Q: What does PET-OMAD-S (machine-learned potential) give for ordered Sn0.6Si0.3Ge0.1 in R3m?
A: The transverse speed of sound in a polycrystal is 2.144 km/s and the elastic Debye temperature is 233.1 K.

Q: What does HSE03 give for Ga3Al2N2As3 in R3m?
A: The calculated band gap is 0.00 eV.

Task: estimate the DFT-HSE06 result for Zr substituting for Ta (next to 7 Mo and 7 Ta) in Ta3Mo2 in R-3m (1 in 21) (remark: doubtful: it includes the strain energy of another functional's geometry).
Answer: substitution energy 0.77 eV

Q: What does DFT-r2SCAN give for a freestanding sheet of Nb2MoS6?
A: The calculated band gap is 0.00 eV.